{"formula": "PbGe", "sg": "R-3m", "xc": "PBE", "average DOS within approximately ±0.2 eV of the Fermi level [states/eV per atom]": 0.491}
{"formula": "ordered Ta0.5Nb0.5O2", "sg": "#65", "xc": "CHGNet 0.3.0 (machine-learned potential)", "average volume per atom [Å^3/atom]": 12}
{"formula": "CuAu-ordered GaSb0.5As0.5", "case": "+1% biaxial strain in the (001) plane, other dimensions held", "xc": "PET-OMat-S (machine-learned potential)", "ΔE vs. the undeformed cell [meV/atom]": 1.920, "average in-plane normal stress (+ tensile, − compressive) [GPa]": 1.112}
{"formula": "SnSb2O6", "sg": "#146", "case": "+0.5% uniaxial strain along [11-20]", "xc": "MACE-MPA-0+D3(BJ) (machine-learned potential)", "average volume per atom [Å^3/atom]": 15}